Calculated properties

## Pt2NiPd5Ge4Si4 (I4mm, #107)
PET-OMat-S (machine-learned potential) results
transverse wave speed cT in a polycrystalline solid: 2.057 km s⁻¹
θD^el: 279.5 K

## Co3Ru3Ni2Cu6 (Amm2, #38)
SevenNet-0 (machine-learned potential) results
remark: doubtful: it relaxed to a cell whose proportions differ from the given one's by over 8%
transverse wave speed cT in a polycrystalline solid: 1.765 km s⁻¹
θD^el: 259.3 K

## Co2PdPtNi8 (C2/m, #12)
SevenNet-0 (machine-learned potential) results
transverse wave speed cT in a polycrystalline solid: 2.511 km s⁻¹
θD^el: 371.9 K

## Sr2BiSbO2Te3 (Cm, #8)
MACE-MPA-0+D3(BJ) (machine-learned potential) results
transverse wave speed cT in a polycrystalline solid: 1.822 km s⁻¹
θD^el: 201.6 K

## NbCr5RuPd (Pmm2)
PET-OMat-S (machine-learned potential) results
transverse wave speed cT in a polycrystalline solid: 2.922 km s⁻¹
θD^el: 409.1 K

## Zr4Rh4Sb3As (P-43m)
r2SCAN meta-GGA results
transverse wave speed cT in a polycrystalline solid: 2.858 km s⁻¹
θD^el: 348.6 K

## KLi2Sb (Pmmn, #59)
DFT (PBEsol) results
transverse wave speed cT in a polycrystalline solid: 2.079 km s⁻¹
θD^el: 229.0 K

## Sn3Si3N8 (Imm2)
r2SCAN meta-GGA results
transverse wave speed cT in a polycrystalline solid: 4.402 km s⁻¹
θD^el: 662.9 K

## Ba2CaB2Se5S (P1, #1)
PET-OMAD-S (machine-learned potential) results
transverse wave speed cT in a polycrystalline solid: 1.845 km s⁻¹
θD^el: 207.6 K

## ordered Ta0.5Nb0.5W2Mo5 (P4/mmm, #123)
PET-OMAD-S (machine-learned potential) results
transverse wave speed cT in a polycrystalline solid: 2.721 km s⁻¹
θD^el: 363.3 K

## K4Ba4Hg4Bi3Sb (P-43m, #215)
SevenNet-l3i5 (machine-learned potential) results
transverse wave speed cT in a polycrystalline solid: 0.993 km s⁻¹
θD^el: 98.25 K

## SrAs2Se2S2 (P1)
DFT (PBEsol) results
transverse wave speed cT in a polycrystalline solid: 1.371 km s⁻¹
θD^el: 153.3 K